{"formula": "NbCoPb", "sg": "F4̄3m, #216", "case": "ε_biax = +3% in the (110) plane", "xc": "DFT-PBEsol", "energy relative to the unstrained cell [meV/atom]": 21.59, "mean in-plane stress, positive in tension [GPa]": 6.320}
{"formula": "PbCdBr4", "case": "sheet, +1% biaxial strain in its plane", "xc": "PET-OMAD-S+D3(BJ) (machine-learned potential)", "energy relative to the unstrained cell [meV/atom]": 0.798, "mean in-plane stress, positive in tension [N/m]": 0.257}
{"formula": "ordered Zn₀.₂₅Cd₀.₇₅Se", "sg": "I4̄2m, #121", "case": "-2.4% axial strain along [110] at fixed cross-section", "xc": "DFT (LDA)", "energy relative to the unstrained cell [meV/atom]": 3.188, "uniaxial stress, positive in tension [GPa]": -1.910}
{"formula": "MnP-type platinum silicide", "case": "ε_biax = -2.4% in the (001) plane", "xc": "SevenNet-l3i5 (machine-learned potential)", "energy relative to the unstrained cell [meV/atom]": 8.619, "mean in-plane stress, positive in tension [GPa]": -3.839}
{"formula": "ordered W₀.₂₅Mo₀.₇₅Te₂", "sg": "Pmm2, #25", "case": "(010) biaxial strain, ε_∥ = +2%, ε_⊥ = 0", "xc": "r²SCAN+rVV10", "energy relative to the unstrained cell [meV/atom]": 9.907, "mean in-plane stress, positive in tension [GPa]": 2.998}
{"formula": "Rb₂InCuCl₆", "sg": "Fm3̄m, #225", "case": "ε_biax = +2.4% in the (001) plane", "xc": "DFT-r2SCAN", "energy relative to the unstrained cell [meV/atom]": 0.708, "mean in-plane stress, positive in tension [GPa]": 0.281}
{"formula": "Ru₃Co", "sg": "Imm2, #44", "case": "+3% uniaxial strain parallel to [010]", "xc": "PET-OMat-S (machine-learned potential)", "energy relative to the unstrained cell [meV/atom]": 15.21, "uniaxial stress, positive in tension [GPa]": 12.53}
{"formula": "Fe", "sg": "Fm-3m", "case": "+3% biaxial strain in the (110) plane", "xc": "DFT-PBEsol", "remark": "doubtful", "energy relative to the unstrained cell [meV/atom]": 34.02, "mean in-plane stress, positive in tension [GPa]": 13.99}
{"formula": "ordered Sn₀.₅Si₀.₅O₂", "sg": "P2₁/c, #14", "case": "-1% uniaxial strain parallel to [100]", "xc": "PET-OMAD-S (machine-learned potential)", "energy relative to the unstrained cell [meV/atom]": 0.753, "uniaxial stress, positive in tension [GPa]": -2.463}
{"formula": "In3Ga3N4As2", "sg": "Cm", "case": "+1% biaxial strain in the (001) plane", "xc": "DFT-PBEsol", "remark": "doubtful", "energy relative to the unstrained cell [meV/atom]": 1.336}
{"formula": "NaLiBa2As2", "sg": "P-62m", "case": "-3% biaxial strain in the (10-10) plane", "xc": "CHGNet 0.3.0 (machine-learned potential)", "energy relative to the unstrained cell [meV/atom]": 4.025, "mean in-plane stress, positive in tension [GPa]": -0.776}
{"formula": "TaWMo₂Si₈", "sg": "I4̄m2, #119", "case": "(001) biaxial strain, ε_∥ = +3%, ε_⊥ = 0", "xc": "DFT-PBE", "energy relative to the unstrained cell [meV/atom]": 34.39, "mean in-plane stress, positive in tension [GPa]": 12.43}